Simulation summary

tetragonal CdGa₂SnP₄ [No. 121] by r²SCAN+rVV10 -> ρ 4.56 g/cm³, signed distance to the hull of all other phases (positive above) 28 meV/atom, cohesion energy 3.44 eV per atom
Sb2Te3 [Pnma] by r²SCAN+rVV10 -> ρ 6.18 g/cm³, signed distance to the hull of all other phases (positive above) 29 meV/atom, cohesion energy 2.72 eV per atom [experiment: Sb2Te3 (R-3m): density 6.5 g/cm³ (300 K), cohesive energy 2.53 eV per atom (heats of formation)]
tetragonal TlBiS₄ [No. 125] by vdW-DF3-opt2 -> ρ 6.20 g/cm³, signed distance to the hull of all other phases (positive above) 30 meV/atom
BaCaZn2O4 [Cm] by r²SCAN -> ρ 5.54 g/cm³, cohesion energy 4.57 eV per atom
rock salt MnN by r²SCAN -> ρ 6.23 g/cm³, signed distance to the hull of all other phases (positive above) -97 meV/atom, cohesion energy 4.60 eV per atom, density of states at the Fermi energy 0.30 per eV per atom
Ti2Zn2N [P-3m1] by r²SCAN+D4 -> ρ 6.05 g/cm³, signed distance to the hull of all other phases (positive above) 29 meV/atom, density of states at the Fermi energy 0.40 per eV per atom
Tb8P2Se7 [P-31m] by r²SCAN -> ρ 7.38 g/cm³, signed distance to the hull of all other phases (positive above) -8 meV/atom, density of states at the Fermi energy 0.27 per eV per atom
tetragonal CsZnBiSb [No. 139] by r²SCAN+rVV10 -> ρ 6.19 g/cm³, signed distance to the hull of all other phases (positive above) 60 meV/atom, cohesion energy 2.27 eV per atom, density of states at the Fermi energy 0.32 per eV per atom
rhombohedral Ag₃Au₂In [No. 155] by r²SCAN -> ρ 12.81 g/cm³, signed distance to the hull of all other phases (positive above) 29 meV/atom, cohesion energy 3.08 eV per atom, density of states at the Fermi energy 0.30 per eV per atom
orthorhombic B₆C [No. 63] by r²SCAN -> ρ 2.36 g/cm³, signed distance to the hull of all other phases (positive above) 51 meV/atom, cohesion energy 6.44 eV per atom, density of states at the Fermi energy 0.03 per eV per atom
Ba2PtIrO6 [P-3m1] by PBEsol -> ρ 8.43 g/cm³, signed distance to the hull of all other phases (positive above) 86 meV/atom, density of states at the Fermi energy 0.74 per eV per atom
monoclinic TlGaO₂ [No. 5] by r²SCAN+rVV10 -> ρ 8.28 g/cm³, cohesion energy 4.38 eV per atom